## layered hexagonal (held flat) Al0.75Sc0.25N with Mg on 2.08% of the cation sites and Si on 2.08% of the cation sites, stress-free, one quasi-random Al34Sc12SiMgN48 cell
HSE06 on r2SCAN+rVV10 geometries results
remark: not checked against measurements
valence band top measured from that of the wurtzite phase, using anion alignment: 1.22 eV
E_CBM − E_CBM(wurtzite), aligned at the anions: -0.40 eV